VTaO4 (001) (P21/c), film 7.5 angstroms in thickness by r2SCAN => total magnetic moment per atom 0.33 Bohr magnetons per atom
Y6Sc6ON11 (P-1), near configuration by MACE-MPA-0 (machine-learned potential) => E_int of the pair (< 0 for attraction) 0.233 eV
HfZr2NbN4 (R3m), (11-20) surface, 4.8 Å film by HSE03 => electronic DOS in a window of about ±0.2 eV centered on the Fermi energy 0.411 states/eV per atom
Zn2CrAl3O8 (R-3m) by HSE06 => calculated widest DOS gap near the Fermi level EF 5.188 eV, calculated energy gap between occupied and unoccupied states 5.188 eV, largest local spin magnetic moment μ_spin 2.618 Bohr magnetons
VTe2H (R3m), 2D form, 3 layers thick by LDA => electron affinity 4.44 eV
Co2PdNi3 (100) (C2/m), film 8.2 angstroms in thickness by HSE06 => calculated VBM–CBM gap 0.00 eV
CaTlSbCl6 (11-20) (P312), film 7.0 angstroms in thickness by SevenNet-l3i5 (machine-learned potential) => E_surf 0.12 J m⁻²
HfTe (P-6m2), (11-20) surface, 5.5 Å film by PET-OMat-S (machine-learned potential) => E_surf 0.79 J m⁻²
Hg3STe2 (Imm2), (100) surface, 6.7 Å film by r2SCAN => E_surf 0.18 J m⁻²
CsBrF (I4/mmm) by PBEsol => elastic modulus C44 5.06 GPa, Poisson's ratio (Voigt–Reuss–Hill average) 0.325, polycrystalline P-wave velocity 2.653 km/s, polycrystalline shear wave velocity 1.352 km/s, θD from elastic constants 145.3 K
ordered CdSn0.5Ge0.5As2 (I-42m) by PBEsol => ΔEf -0.03 eV per atom
Ba3Sr2In4 (10-11) (P-3m1), film 9.2 angstroms in thickness by HSE06 => vacuum work function 2.71 eV
La5FeAg2, film with its surfaces parallel to the (010) planes, roughly 12 angstroms thick, using the ordered phase's crystallographic axes by HSE12s => calculated VBM–CBM gap 0.00 eV
V2Mo5 (001) (C2/m), film 13.6 angstroms in thickness by HISS => calculated VBM–CBM gap 0.00 eV
WSnS4 (Cm), point defect Nb(W), 1/6 substitution by LDA => electronic DOS in a window of about ±0.4 eV centered on the Fermi energy 0.428 states/eV per atom
ScZrRuFe (F-43m), (110) surface, 11.1 Å film by r2SCAN => electronic DOS in a window of about ±0.2 eV centered on the Fermi energy 0.810 states/eV per atom, spin polarization P close to the Fermi level -31.00 %, largest local spin magnetic moment μ_spin 2.549 Bohr magnetons
Ni2Ag2Cu2Al9 (P3m1), point defect Fe(Cu) (site 2 of 2), 1/6 substitution by PBEsol => electronic DOS in a window of about ±0.4 eV centered on the Fermi energy 0.232 states/eV per atom
CaC2N2S2 (C2/c) by r2SCAN => mean nearest-neighbour (NN) distance of calcium for a coordination number of 4 2.531 Å
CsKAgSb (P21/m), neutral Sb vacancy, 32-atom cell by HSE06 (remark: doubtful) => total spin moment ms of the cell 1 Bohr magnetons
BaAg3Sb2 (110) (C2/m), film 13.2 angstroms in thickness by LDA => vacuum work function 3.42 eV
V2FePt6 (P-62m), point defect Pt(V)[0], 27-atom supercell, referenced to the pure elements by r2SCAN (remark: not the ground state; doubtful: it includes the strain energy of another functional's geometry) => E_form 1.34 eV
V5Al (100) (Cmmm), film 4.3 angstroms in thickness by HSE06 (remark: doubtful: it includes the strain energy of another functional's geometry) => E_surf 2.54 J m⁻²
La3Ag5Zn6 (C2/m), point defect Ag(La)[0] (17-fold site), 28-atom supercell, referenced to the pure elements by PBEsol => E_form 2.14 eV
NaSeAsS (Cc) by HSE12 => calculated widest DOS gap near the Fermi level EF 2.026 eV, calculated energy gap between occupied and unoccupied states 2.026 eV
Na2BeGeSe4 (I-4), point defect Se(Na)[0] (site 2 of 2), periodic cell with 32 atoms by PBEsol (remark: doubtful: the moment doesn't fit the electron count, so bands are partly filled on this k-mesh) => total spin moment ms of the cell 0.778 Bohr magnetons, largest local spin magnetic moment μ_spin 0.241 Bohr magnetons
hexagonal Ni3N, point defect N(i)[0], 24-atom supercell, N-rich conditions by r2SCAN => E_form 1.53 eV
MgTi4InN2 (11-20) (P-6m2), film 6.1 angstroms in thickness by HSE06 => electronic DOS in a window of about ±0.2 eV centered on the Fermi energy 0.422 states/eV per atom
ordered IrAsTe0.25Se0.75 (R3) by MACE-MPA-0 (machine-learned potential) => compression modulus 158 GPa
BaW4O12 (Im-3m), point defect P(O), 1/24 substitution by r2SCAN => electronic DOS in a window of about ±0.4 eV centered on the Fermi energy 0.180 states/eV per atom
AgCuF3 (Pnma), (100) surface, 5.5 Å film by WC (remark: doubtful) => largest local spin magnetic moment μ_spin 0.000 Bohr magnetons
beta-RbCuC2 (110), film 12.6 angstroms in thickness by PBEsol => IP 4.48 eV
Mn2Au3Al (110) (P4mm), film 7.1 angstroms in thickness by r2SCAN (remark: doubtful) => spin polarization P close to the Fermi level -12.04 %